DFT results

Crystal  Space group  Functional  Conduction-band effective mass [m0]
Hf2SSe3  Pm  DFT (LDA)  0.42
In₄TeSe₂S  Pm, no. 6  RPBE  0.10